DFT results

RbSrBiF6 [#8], element: F, temperature: 800, vacancies: 0 | PET-MAD, by classical dynamics | base-10 logarithm of the tracer self-diffusion coefficient of fluorine (or an upper bound on it) in the perfect lattice at 800 K, from molecular dynamics with a universal machine-learning potential -5.53 cm²/s | universal-MLIP MD log₁₀(σ) for F ion conduction in the defect-free lattice at T = 800 K (value or upper bound) -0.48 S/cm | activation energy for F diffusion in the perfect crystal from MD with a universal potential 0.53 eV